DFT results

Crystal  Symmetry  System  Functional  Remark  γ_surf [J/m2]
ordered Mg0.2Cd0.8Se  #82  (1 0 0) surface, 4.8 Å film  DFT-LDA  doubtful: it includes the strain energy of another functional's geometry  0.66
RbKNaSb (rubidium potassium sodium antimonide)  #216  (1 1 0) surface, 14.4 Å film  r²SCAN  -  0.28
full-Heusler TiMn2Al  -  (1 1 0) surface, 4.2 Å film  TM  doubtful: it includes the strain energy of another functional's geometry  2.56
MoVC2 (molybdenum vanadium carbide)  #164  (10-10) surface, 9.9 Å film  r2SCAN+D3(BJ)-ATM  -  2.38
CaAu2Al intermetallic  #166  (11-20) surface, 4.5 Å film  r²SCAN  -  0.92
ordered Mg0.5Hg0.5S  #8  (0 1 0) surface, 7.6 Å film  HSE  doubtful: it includes the strain energy of another functional's geometry  0.30
AuCu3Al2 intermetallic  #141  (0 0 1) surface, 11.5 Å film  BEEF-vdW  doubtful: it includes the strain energy of another functional's geometry  1.62
Nb2VMo intermetallic  #216  (1 1 0) surface, 6.7 Å film  vdW-DF3-opt1  doubtful: it includes the strain energy of another functional's geometry  2.65